Simulation summary

At the r2SCAN meta-GGA level, Zn5InGaO8 (P2/m, no. 10) shows a volume per atom of 11.8 Å^3/atom.